Crystal  Case  Functional  Remark  Result
polar orthorhombic (Pca21) HfO2 with Sc on 6.25% of the cation sites and Mo on 3.12% of the cation sites  stress-free, one quasi-random Hf29Sc2MoO64 cell, uniform polarization reversal with oxygen crossing the cation planes, through Pbcm  DFT (PBEsol)  not checked against measurements  energy barrier to polarisation reversal, ΔE_b 162.8 meV per formula unit; end-point energy difference of the switching path (final minus initial) at fixed dopant arrangement 2.0 meV per formula unit; spontaneous polarization P_s (half the switched charge along c) 68.3 μC/cm2
aqueous conversion of [TiO(C3H4O3)(OH)2]²⁻ (distorted trigonal bipyramidal, singlet, ligand bound by 1 alcohol O and 1 carboxyl O) to [Ti(C3H4O3)(OH)4]²⁻ (octahedral, singlet, ligand bound by 1 alcohol O and 1 carboxyl O)  balanced by liquid water; ligand, in any protonation state: L-lactate  PBE0-D3(BJ)/SMD//B3LYP-D4 with no outer waters  not checked against measurements  standard Gibbs free energy change at 25 °C 16.5 kJ/mol
cleavage of H from the cyclic adsorbate cyclo[C(C(CH)(CH3))CHCHC(CH3)(O)CHCH]*, leaving cyclo[C(C(CH)(CH3))CCHC(CH3)(O)CHCH]* and H*, on Ru(10-11)  -  RPBE//rev-vdW-DF2  -  forward activation barrier from the adsorbed reactant 0.36 eV
monoclinic HfO2  Sn dopant on a Hf site neighboring a Nb dopant on a Hf site, in its lowest form at each charge  DD-r2SCAN  its two charges lie on unlike sites or axes; not checked against measurements  (0/+1) charge transition level above the VBM 4.18 eV; shift per unit pressure of the (+1/0) defect level measured from the valence band edge, E_T − E_V 16 meV/GPa; pressure coefficient of the energy separation from the (+1/0) level up to the CBM -8 meV/GPa
amorphous In-Ga oxide (In:Ga = 1:1)  O atom (neighbours Ga at 2.01 Å (which has 4 O), In at 2.17 Å (5 O), In at 2.19 Å (6 O), In at 2.22 Å (5 O); 1.63 Å from the defect) at an O vacancy (charge +2; the missing O was bonded to 4 In; nearest metals In at 2.1 Å, In at 2.2 Å, In at 2.2 Å, In at 2.2 Å and Ga at 3.4 Å), 1 eV broadening, energy scale calibrated to ZnO's measured peak  r2SCAN with a full core hole  not checked against measurements; a learned potential made the glass  O K-edge σ_abs at peak 1 of 4 1.25 Mb; O K-edge XANES peak height (absolute cross section, 2nd of 4 peaks) 0.84 Mb; O K-edge XANES peak cross-section (peak 3 of 4) 0.51 Mb; cross section at the 4th of 4 maxima in the O K-edge XANES 0.37 Mb
amorphous InZnO_x (In/Zn = 5/1)  Zn atom (bonded to 5 O; 3.15 Å from the defect) at an O vacancy (charge 0; the missing O was bonded to 2 In and 1 Zn; nearest metals In at 1.2 Å, In at 2.1 Å, Zn at 2.2 Å, Zn at 3.1 Å and In at 3.4 Å)  DFT (r2SCAN)  such values missed their lab check; a learned potential made the glass; the sign means little, as η is near 1  ⁶⁷Zn quadrupolar coupling constant C_Q -8.8 MHz; EFG asymmetry parameter η 0.94
O replacing a dangling-bond N atom whose back-bonds go to two Si and one Ga, near an interface of Si3N4 on polar GaN  1.1 Å into the amorphous Si3N4 from interface 1, the Ga face, (0001), of GaN against Si3N4  HISS  one site in one model; not checked against measurements  passivation reaction energy (negative if exothermic) exchanging atoms with O2 molecules and N2 molecules at a Fermi level at mid-gap of GaN -4.12 eV
rutile (TiO2)  Os dopant on a Ti site, net spin 3 μB at charge +1 and 2 μB at charge 0  DFT (r2SCAN)  depends on the cell's size; the host also self-traps holes; from an extrapolated curve; such barriers missed their lab check, and real ones can be far lower  non-radiative hole-capture barrier by Marcus theory, starting from charge state 0 0.28 eV